Computed values

r2SCAN gives Na3BN2 in I4/mmm an electron effective mass of 0.44 m_e.